DFT results

1. Sc15RbO4 (P-6m2, hexagonal): r2SCAN incompressibility 74 GPa
2. CoKO2 (P4/nmm, tetragonal): r2SCAN incompressibility 75 GPa
3. TaTi3CoO10 (C2/m, monoclinic): r2SCAN incompressibility 197 GPa
4. Sr2Sb2O7 (Fd-3m, cubic): PBEsol incompressibility 139 GPa
5. CdHgP4 (P2_1/c, monoclinic): r2SCAN+rVV10 incompressibility 63 GPa
6. Be2Ni9Ge2As2 (Fmm2, orthorhombic): r2SCAN incompressibility 174 GPa
7. HgSbAs (R3m, rhombohedral): r2SCAN+D4 incompressibility 17 GPa
8. YI2 (P-3m1, trigonal): r2SCAN+rVV10 incompressibility 21 GPa